Calculated properties

SrHfO3–BaxPb1−xSnO3 (x = 0.5) heterointerface on a (001) La0.5Bi0.5Al0.25In0.75O3 substrate; a dielectric-dependent hybrid with spin–orbit coupling (remark: this method failed a lab check: barrier for electrons); conduction-band offset (second layer minus the first layer) -2.735 eV
AlAs0.5Sb0.5/AlAs0.75Sb0.25 on InP(001); HSE06 with spin–orbit coupling; conduction-band offset (second layer minus the first layer) -0.207 eV; valence-band offset (first layer minus the second layer) 0.141 eV; calculated energy gap of the first layer 1.566 eV; calculated energy gap of the second layer 1.500 eV
InxGa1−xP (x = 0.125)–Al0.625Ga0.375As0.125P0.875 heterointerface on a (001) GaP substrate; HSE06 with spin–orbit coupling; conduction-band offset (second layer minus the first layer) -0.329 eV; valence-band offset (first layer minus the second layer) 0.298 eV; calculated energy gap of the first layer 2.106 eV; calculated energy gap of the second layer 2.075 eV
InAs/Al0.875Ga0.125As0.0625Sb0.9375 on GaSb(001); HSE06 with spin–orbit coupling; conduction-band offset (second layer minus the first layer) 1.391 eV; valence-band offset (first layer minus the second layer) -0.210 eV; calculated energy gap of the first layer 0.263 eV; calculated energy gap of the second layer 1.443 eV